Computed values

Q: What does r2SCAN meta-GGA give for orthorhombic Fe2MnGa (Immm)?
A: The states at the Fermi level per eV per atom of its element (Fe 3d) is 0.66, the states at the Fermi level per eV per atom of its element (Mn 3d) is 0.53, the states at the Fermi level per eV per atom of its element (Ga 4s) is 0.052 and the states at the Fermi level per eV per atom of its element (Ga 4p) is 0.21.

Q: What does r2SCAN meta-GGA give for UPuN2 (R-3m)?
A: The states at the Fermi level per eV per atom of its element (U 6d) is 0.20, the states at the Fermi level per eV per atom of its element (U 5f) is 2.16, the states at the Fermi level per eV per atom of its element (Pu 6d) is 0.31, the states at the Fermi level per eV per atom of its element (Pu 5f) is 1.54 and the states at the Fermi level per eV per atom of its element (N 2p) is 0.026.

Task: estimate the r2SCAN meta-GGA result for orthorhombic La2Zn3Ga5 (Ibam).
Answer: states at the Fermi level per eV per atom of its element (La 5d) 0.37, states at the Fermi level per eV per atom of its element (La 4f) 0.092, states at the Fermi level per eV per atom of its element (Zn 3d) 0.010, states at the Fermi level per eV per atom of its element (Ga 4s) 0.039 and states at the Fermi level per eV per atom of its element (Ga 4p) 0.21

Task: estimate the r2SCAN meta-GGA result for Y3NiPt2In3 (P-62m).
Answer: states at the Fermi level per eV per atom of its element (Y 4d) 1.02, states at the Fermi level per eV per atom of its element (Ni 3d) 0.64, states at the Fermi level per eV per atom of its element (Pt 5d) 0.19, states at the Fermi level per eV per atom of its element (In 5s) 0.030 and states at the Fermi level per eV per atom of its element (In 5p) 0.76

Task: estimate the r2SCAN meta-GGA result for Ba4CaB3N6 (Im-3m).
Answer: states at the Fermi level per eV per atom of its element (Ba 5d) 1.55, states at the Fermi level per eV per atom of its element (Ca 3d) 1.60, states at the Fermi level per eV per atom of its element (B 2p) 0.36 and states at the Fermi level per eV per atom of its element (N 2p) 0.10

Q: What does r2SCAN meta-GGA give for monoclinic MgZn2Ga6 (C2/c)?
A: The states at the Fermi level per eV per atom of its element (Zn 3d) is 0.011, the states at the Fermi level per eV per atom of its element (Ga 4s) is 0.054 and the states at the Fermi level per eV per atom of its element (Ga 4p) is 0.29.

Task: estimate the r2SCAN meta-GGA result for rhombohedral Sc8PSe3S4 (R-3m).
Answer: states at the Fermi level per eV per atom of its element (Sc 3d) 0.84, states at the Fermi level per eV per atom of its element (P 3p) 0.053, states at the Fermi level per eV per atom of its element (Se 4p) 0.075 and states at the Fermi level per eV per atom of its element (S 3p) 0.047

Q: What does r2SCAN meta-GGA give for orthorhombic Au8In2Al3 (Cmmm)?
A: The states at the Fermi level per eV per atom of its element (Au 5d) is 0.087, the states at the Fermi level per eV per atom of its element (In 5s) is 0.12, the states at the Fermi level per eV per atom of its element (In 5p) is 0.46 and the states at the Fermi level per eV per atom of its element (Al 3p) is 0.31.

Q: What does r2SCAN meta-GGA give for LaYInGa (P4mm)?
A: The states at the Fermi level per eV per atom of its element (Ga 4p) is 0.32.

Q: What does r2SCAN meta-GGA give for tetragonal MnPt2Au (I4/mmm)?
A: The states at the Fermi level per eV per atom of its element (Mn 3d) is 0.28, the states at the Fermi level per eV per atom of its element (Pt 5d) is 0.44 and the states at the Fermi level per eV per atom of its element (Au 5d) is 0.18.

Q: What does r2SCAN+rVV10 give for monoclinic Au2AlTe3 (Cc)?
A: The states at the Fermi level per eV per atom of its element (Au 5d) is 0.29, the states at the Fermi level per eV per atom of its element (Al 3p) is 0.065, the states at the Fermi level per eV per atom of its element (Te 5s) is 0.011 and the states at the Fermi level per eV per atom of its element (Te 5p) is 0.57.

Task: estimate the r2SCAN meta-GGA result for tetragonal Hf4IrCu (P4/mmm).
Answer: states at the Fermi level per eV per atom of its element (Hf 5d) 0.42, states at the Fermi level per eV per atom of its element (Ir 5d) 0.43 and states at the Fermi level per eV per atom of its element (Cu 3d) 0.083